compound	space group	system	method	remark	result
moganite (SiO$_2$)	-	holes	r2SCAN+SOC	The holes are so heavy that they may hop rather than move in bands, which the calculation assumes	Seebeck coefficient at 300 K (doping 1e+18 per cm³) 765 μV/K; Seebeck coefficient at 300 K (doping 1e+19 per cm³) 567 μV/K; Seebeck coefficient at 300 K (doping 1e+20 per cm³) 371 μV/K; Seebeck coefficient at 300 K (doping 1e+21 per cm³) 191 μV/K
L10 MgIn	-	-	r²SCAN	-	resistivity at 300 K 5.4 μΩ cm
Ga$_2$SnSe$_4$	Cccm	holes	HSE06+SOC	-	Seebeck coefficient at 900 K (doping 1e+18 per cm³) 625 μV/K; Seebeck coefficient at 900 K (doping 1e+19 per cm³) 427 μV/K; Seebeck coefficient at 900 K (doping 1e+20 per cm³) 240 μV/K; Seebeck coefficient at 900 K (doping 1e+21 per cm³) 83 μV/K
RbSr$_4$(BO$_3$)$_3$	Ama2	holes	r2SCAN+SOC	The holes are so heavy that they may hop rather than move in bands, which the calculation assumes	Seebeck coefficient at 600 K (doping 1e+18 per cm³) 754 μV/K; Seebeck coefficient at 600 K (doping 1e+19 per cm³) 556 μV/K; Seebeck coefficient at 600 K (doping 1e+20 per cm³) 357 μV/K; Seebeck coefficient at 600 K (doping 1e+21 per cm³) 154 μV/K
double perovskite Ba$_2$ScNbO$_6$	-	-	HSE	-	electronic permittivity 4.45; refractive index 2.11; birefringence 0.000; reflectance below the gap 0.127; electronic polarisability 17.8 Å³ per formula unit
Ba$_2$CaWN$_4$	Fddd	-	r²SCAN	-	vibrational free energy (50 K) 54 meV/atom; vibrational free energy (100 K) 51 meV/atom; vibrational free energy (200 K) 35 meV/atom; vibrational free energy (298 K) 10 meV/atom; vibrational free energy (600 K) -104 meV/atom; vibrational free energy (1000 K) -311 meV/atom
YCuOSe	P4/nmm	-	r²SCAN	-	static dielectric constant 19.0
NiBi$_2$	C2/m	-	r²SCAN	-	resistivity rise at 300 K 0.34 % per K; resistivity at 77 K 7.7 μΩ cm; resistivity of 8nm wire along best of three axes at 300 K 35 μΩ cm; current weighted mean free path at 300 K 5.2 nm; Drude lifetime at 300 K 8.0 fs; electronic thermal conductivity by Wiedemann Franz at 300 K 21 W/(m K)
BiCrTiO$_6$	P4$_2$nm	temperature: 600 K	r2SCAN+U	-	lattice thermal conductivity within one 100 nm grain (a) 3.5 W/(m K); lattice thermal conductivity within one 100 nm grain (b) 3.5 W/(m K); lattice thermal conductivity within one 100 nm grain (c) 3.5 W/(m K)
K$_3$Al$_2$As$_3$	P2$_1$/m	-	r2SCAN+rVV10	without LO-TO splitting	highest zone-center phonon frequency 403 cm⁻¹
TmCrO$_4$	I4$_1$22	-	r2SCAN+U and HSE06	signs depend on the cell's orientation	piezoelectric stress coefficient (e14) 0.13 C/m²
BaSeO4	I41/a	-	r²SCAN	-	isochoric specific heat at 298 K 0.405 J/(g K)
CaAgSb	P6$_3$mc	-	r2SCAN+rVV10 and r2SCAN	-	largest shear thickness coupling k2 2.8 %; largest clamped film e31f 0.48 C/m²; largest harvesting figure 1.1 GPa
PrCd$_3$P$_3$	P6$_3$/mmc	-	r2SCAN+SOC	The undoped crystal's own electrons and holes change the coefficient by 10 μV/K or more up to 10¹⁸ per cm³ at 600 K and up to 10¹⁹ at 900 K, and the second set's often at heavier doping and lower temperature too. Those values hang on the gap, and on giving electrons and holes the same relaxation time. r2SCAN usually makes a gap too narrow. In the DFT code and without spin-orbit coupling, HSE06 gives these bands a gap of 0.98 eV	undoped carriers of each sign (300 K) 1.5e+14 per cm³; undoped carriers of each sign (600 K) 2e+17 per cm³; undoped carriers of each sign (900 K) 3e+18 per cm³
ordered RuAs$_{1.5}$P$_{0.5}$	Pm	conduction-band electrons	r2SCAN+SOC	The undoped crystal's own electrons and holes change the coefficient by 10 μV/K or more up to 10¹⁹ per cm³ at 600 K and up to 10²⁰ at 900 K, and the second set's often at heavier doping and lower temperature too. Those values, of which some even have their sign reversed, hang on the gap, and on giving electrons and holes the same relaxation time. r2SCAN usually makes a gap too narrow. HSE06 gives these bands a gap of 0.84 eV	highest power factor over relaxation time (300 K) 9.2 ×10¹⁰ W/(m K² s); highest power factor over relaxation time (600 K) 28 ×10¹⁰ W/(m K² s); highest power factor over relaxation time (900 K) 61 ×10¹⁰ W/(m K² s)
MoI3	P63/mcm	-	r2SCAN+U+rVV10	-	mean phonon frequency (Mo) 159 cm-1; mean phonon frequency (I) 88 cm-1
Cu$_2$ScGaO$_4$	P$\bar{3}$m1	temperature: 300 K	r²SCAN	-	frequency below which heat is carried in 100 nm grains (50%) 122 cm-1; frequency below which heat is carried in 100 nm grains (90%) 322 cm-1
MgMnCr$_4$Se$_8$	F$\bar{4}$3m	-	HSE	-	electronic permittivity 8.29; refractive index 2.88; birefringence 0.000; reflectance below the gap 0.235; electronic polarisability 51.6 Å³ per formula unit
GaO	P41212	-	HSE	-	electronic permittivity 3.57; refractive index 1.89; birefringence 0.114; reflectance below the gap 0.095; electronic polarisability 3.53 Å³ per formula unit
LuTa$_7$O$_{19}$	P$\bar{6}$c2	-	r²SCAN	signs depend on the cell's orientation	second-harmonic coefficient (d22) -0.82 pm/V
YTa$_3$N$_6$	P2$_1$/m	-	r²SCAN	has imaginary modes; without LO-TO splitting	highest zone-center phonon frequency 808 cm⁻¹
Mg$_2$NbMoO$_6$	R3	temperature: 300 K	r2SCAN+U	-	median free path (heat carriers) 52 nm; median speed (heat carriers) 3.9 km/s; median lifetime (heat carriers) 10 ps
TiSnO$_4$	I$\bar{4}$m2	-	r²SCAN	-	mean phonon frequency (Ti) 302 cm-1; mean phonon frequency (Sn) 217 cm-1; mean phonon frequency (O) 446 cm-1
Sr$_2$ZnGe$_2$OS$_6$	P$\bar{4}$2$_1$m	-	r²SCAN	signs depend on the cell's orientation	ions' part of the Pockels coefficient (r63) 0.34 pm/V; ions' part of the Pockels coefficient (r41) 0.30 pm/V
MgGaAlTe$_4$	I$\bar{4}$	temperature: 600 K	r2SCAN+rVV10	-	lattice thermal conductivity 2.2 W/(m K); isotopically pure lattice thermal conductivity 2.3 W/(m K); lattice thermal conductivity in 100 nm grains 1.5 W/(m K); lattice thermal diffusivity 1.8 mm²/s; isochoric heat capacity 1.27 MJ/(m³ K); heat capacity weighted anharmonic linewidth percent of frequency 2.4
Y$_2$TiSnO$_7$	Imma	conduction-band electrons	r2SCAN+SOC	-	Seebeck coefficient at 300 K (doping 1e+18 per cm³) -581 μV/K; Seebeck coefficient at 300 K (doping 1e+19 per cm³) -384 μV/K; Seebeck coefficient at 300 K (doping 1e+20 per cm³) -198 μV/K; Seebeck coefficient at 300 K (doping 1e+21 per cm³) -73 μV/K
CaFe$_2$PN	Cmcm	temperature: 300 K	r²SCAN	-	median free path (heat carriers) 54 nm; median speed (heat carriers) 3.9 km/s; median lifetime (heat carriers) 13 ps
kilchoanite (Ca$_3$Si$_2$O$_7$)	-	-	r²SCAN	signs depend on the cell's orientation	electrons' part of the Pockels coefficient (r33) -0.24 pm/V; electrons' part of the Pockels coefficient (r23) 0.09 pm/V; electrons' part of the Pockels coefficient (r42) 0.09 pm/V; electrons' part of the Pockels coefficient (r13) 0.08 pm/V; electrons' part of the Pockels coefficient (r51) 0.08 pm/V
BaBiO$_2$Cl	Cmcm	conduction-band electrons	r2SCAN+SOC	-	Seebeck coefficient at 300 K (doping 1e+18 per cm³) -604 μV/K; Seebeck coefficient at 300 K (doping 1e+19 per cm³) -407 μV/K; Seebeck coefficient at 300 K (doping 1e+20 per cm³) -215 μV/K; Seebeck coefficient at 300 K (doping 1e+21 per cm³) -61 μV/K
Ba$_3$Al$_5$	P6$_3$/mmc	-	r²SCAN	-	rms displacement at 298 K (Ba, c) 0.172 Å; rms displacement at 298 K (Ba, perpendicular to c) 0.118 Å; rms displacement at 298 K (Al, c) 0.122 Å; rms displacement at 298 K (Al, perpendicular to c) 0.120 Å
Ba5TeSe4	Immm	-	r2SCAN+rVV10	-	rms displacement at 298 K (Ba, a) 0.104 Å; rms displacement at 298 K (Ba, b) 0.108 Å; rms displacement at 298 K (Ba, c) 0.105 Å; rms displacement at 298 K (Te, a) 0.110 Å; rms displacement at 298 K (Te, b) 0.099 Å; rms displacement at 298 K (Te, c) 0.107 Å
In2PaBr6	P21/c	-	r2SCAN+rVV10	-	highest phonon frequency 202 cm-1; highest longitudinal phonon frequency at gamma 202 cm-1; mean phonon frequency 80 cm-1; Debye temperature of the mean phonon frequency 154 K; widest phonon gap 55 cm-1; zero point energy 15.0 meV/atom